Computed values

Calculations on a (10-10) film of RuB (about 12 Å thick, with P for the outermost B) with HSE06 yield a calculated band gap of 0.0 eV.
With LDA (VWN), we obtain for the (001) surface of Y2Zr2N3 [C2/m] (11.1 Å film) a calculated band gap of 0.0 eV.
Calculations on a (11$\bar{2}$0) slab of GaIn$_4$AsSb$_4$ [R3m] (9.0 Å film) with HSE06 yield a calculated band gap of 1.3 eV.
Calculations on MoTiHf$_2$Si$_2$ [P2$_1$/m] with r2SCAN yield a calculated band gap of 0.0 eV.
Calculations on Co$_2$NbV$_3$ [P4/mmm] with PBEsol+DMFT yield a calculated band gap of 0.0 eV.
With vdW-DF, we obtain for CuInAl [Ima2] a calculated band gap of 0.0 eV.
Calculations on GaIn$_2$P$_3$ [P$\bar{4}$m2] with r2SCAN+rVV10 yield a calculated band gap of 1.2 eV.
Calculations on SnCsS$_3$ [P$\bar{1}$] with HSE06 yield a calculated band gap of 2.9 eV. In the lab, SnCsS3 (P-1) shows a band gap of 2.44 eV (triclinic).
With LDA, we obtain for a (110) slab of FeZr$_2$Sc [Pnma] (7.7 Å film) a calculated band gap of 0.0 eV.
Calculations on a two-dimensional crystal of TiCl$_3$ [C2/c] (1 layer) with rVV10 yield a calculated band gap of 0.0 eV.
Calculations on a (001)-oriented slab of Ni$_6$PdFe$_2$ (about 7 Å thick (on the ordered crystal's own axes), with Pt for the outermost Ni) with SOGGA yield a calculated band gap of 0.0 eV.
Calculations on a (100) slab of AuY$_5$Se$_4$ [I4/m] (4.5 Å film) with HSE06 yield a calculated band gap of 0.0 eV.
Calculations on a (010) slab of Au$_5$Pd$_6$Fe [Cmmm] (6.0 Å film) with PBEsol yield a calculated band gap of 0.0 eV.
With HISS, we obtain for a (11$\bar{2}$0) slab of InZr$_4$GeN$_2$ [P$\bar{6}$m2] (4.9 Å film) a calculated band gap of 0.0 eV.
Calculations on AlIrMn$_2$ [F$\bar{4}$3m] with SCAN+rVV10 yield a calculated band gap of 0.0 eV.
With PBEsol, we obtain for a (001)-oriented slab of YbLiO$_2$ (about 7 Å thick, with Y for the outermost Yb) (remark: doubtful) a calculated band gap of 0.0 eV.
Calculations on AuMg$_2$BaSi [Fmm2] with HSEsol yield a calculated band gap of 0.0 eV.
With HSE06, we obtain for the (100) surface of PbO2 [I4/m] (11.2 Å film) a calculated band gap of 0.9 eV. As measured, bulk PbO2 (β, P42/mnm) has an optical gap of 1.7 eV.
Calculations on In$_2$Al$_2$Mo$_2$Sc [Imm2] with MS0 yield a calculated band gap of 0.0 eV.
Calculations on a (001) slab of Rh$_2$Ru [I4/mmm] (5.7 Å film) with r2SCAN yield a calculated band gap of 0.0 eV.
With HSE06, we obtain for Cs2SnPbBr6 [P4/m] a calculated band gap of 1.8 eV.
Calculations on Ba2PtAuAl4 [Amm2] with r2SCAN+SOC yield a calculated band gap of 0.0 eV.
Calculations on ZrHf$_5$S$_3$ [R3] with AM05 yield a calculated band gap of 0.0 eV.
Calculations on GeTe [Pnma] with r2SCAN+rVV10 yield a calculated band gap of 0.2 eV. Experiment gives GeTe (amorphous) an optical gap of 0.7 eV (298 K, Tauc gap).
Calculations on Y5Fe2 [C2/c] with PBEsol yield a calculated band gap of 0.0 eV.
Calculations on the (101) surface of W5RuIr4 [P4/mmm] (10.9 Å film) with HSE06 yield a calculated band gap of 0.0 eV.
With HSE06, we obtain for Pb$_5$Se$_5$S [C2/m] a calculated band gap of 0.0 eV.
Calculations on the (11-20) surface of SrAuAs [P-6m2] (8.9 Å film) with r2SCAN yield a calculated band gap of 0.4 eV.
Calculations on a (10$\bar{1}$0) slab of MnBa$_3$Sb$_2$O$_6$ [P$\bar{3}$m1] (5.0 Å film) with PBEsol+DMFT yield a calculated band gap of 0.0 eV.
With r2SCAN, we obtain for Sr$_2$Mg$_3$CdSb$_2$Bi$_2$ [Cm] a calculated band gap of 1.0 eV.
Calculations on a (11$\bar{2}$0) slab of Si$_5$C$_3$ [P3m1] (6.3 Å film) with HSE06 yield a calculated band gap of 0.2 eV.
Calculations on the (010) surface of Sc6Au5Ag [Cmmm] (7.2 Å film) with HSE06 yield a calculated band gap of 0.0 eV.